DFT results

[r²SCAN] (111)-oriented Heusler AlPd2Sc surface: surface energy = 1.59 J/m2